First-principles data

FeNi9Cu2 (P4/mmm) | SOGGA | density of electronic states g(E) within roughly 0.4 eV on either side of the Fermi level 1.184 states/eV per atom | spin polarisation near the Fermi level -51.63 % | maximum local spin moment 2.756 Bohr magnetons